optB88-vdW//rev-vdW-DF2 run on Mo(s) formation from MoBr4(g) and 2 Al(CH3)3(g) with 2 Al(CH3)Br2(g) and 2 C2H6(g) as by-products (remark: this method missed its lab check, putting depositions too far uphill) finished: ΔE_rxn (electronic) = -4.56 eV, ΔG at 200 °C with each gas at 1 bar = -4.57 eV, ΔG at 300 °C with each gas at 1 bar = -4.61 eV, ΔG at 400 °C with each gas at 1 bar = -4.63 eV
r²SCAN+rVV10//rev-vdW-DF2 run on reaction ScCp3(g) + 6 [AlH(CH3)2]2(g) → Al3Sc(s) + 3 AlCp(g) + 6 Al(CH3)3(g) + 3 H2(g) + 6 CH4(g) (remark: this method missed its lab check, putting depositions too far uphill) finished: ΔE_rxn (electronic) = 4.67 eV, ΔG at 200 °C with each gas at 1 bar = -2.32 eV, ΔG at 300 °C with each gas at 1 bar = -3.75 eV, ΔG at 400 °C with each gas at 1 bar = -5.15 eV